Calculated properties

r²SCAN run on KPbRhO4 in No. 74 finished: volume = 15 Å³ per atom
r²SCAN+rVV10 run on Cu2SbBr6 in C2/m, 121Sb Mössbauer spectrum finished: isomer shift against InSb (Sb) = -9.42 mm/s, quadrupole coupling (Sb) = 2.99 mm/s, field gradient Vzz (Sb) = -6.81 ×10²¹ V/m², field gradient's asymmetry (Sb) = 0.31
r²SCAN run on La3Zn2Ga in No. 123 finished: shear modulus = 25.4 GPa, Young's modulus = 65.1 GPa, Poisson ratio = 0.28, density = 6.42 g/cm³, hydrostatic bulk modulus = 49.9 GPa, universal anisotropy index = 0.65
r²SCAN+rVV10 run on La4GaBiN in No. 63 finished: states at the Fermi level per eV per atom of its element (La 5d) = 0.94, states at the Fermi level per eV per atom of its element (La 4f) = 0.099, states at the Fermi level per eV per atom of its element (Ga 4s) = 0.015, states at the Fermi level per eV per atom of its element (Ga 4p) = 0.32, states at the Fermi level per eV per atom of its element (Bi 6s) = 0.006, states at the Fermi level per eV per atom of its element (Bi 6p) = 0.083